Simulation summary

r²SCAN predicts that CsCl-type TiRu has a density of electronic states g(E) within roughly 0.2 eV on either side of the Fermi level of 0.223 states/eV per atom, a mean Fermi velocity ⟨v<sub>F</sub>⟩ of 7.471 10⁵ m/s, a Hill-averaged shear modulus G<sub>H</sub> of 118.8 GPa, a polycrystalline Young's modulus (Hill) of 304.2 GPa, a second-order elastic constant C<sub>11</sub> of 456.5 GPa and a second-order elastic constant C<sub>12</sub> of 117.8 GPa.

DFT-LDA predicts that Cd2 S1 Se1 (P4/mmm) (under 6 GPa) has a density of electronic states g(E) within roughly 0.2 eV on either side of the Fermi level of 0.154 states/eV per atom and a mean Fermi velocity ⟨v<sub>F</sub>⟩ of 4.146 10⁵ m/s.